| Compound | Case | Functional | Remark | Transition-state Bader charge of the reacting B atom [e] | Transition-state Bader charge of the reacting Hf atom [e] |
|---|---|---|---|---|---|
| a-Si₃N₄ with 4.3 NH₂/nm² and 4.3 NH/nm² | reaction N-[C6H12BO2]* + Hf(NMe2)4 → N-Hf(NMe2)3* + [C6H12BO2]NMe2 (Hf(NMe2)4 = tetrakis(dimethylamido)hafnium) at a full inhibitor layer of pinacolborane (bound by HBpin + H* → BC6H12O2* + H2; 1.7 per nm²), less one molecule per cell,, 1.16 nm² cell | r2SCAN+rVV10 | one patch of a glass that a learned potential made; the slab has a lower form | 2.35 | 2.48 |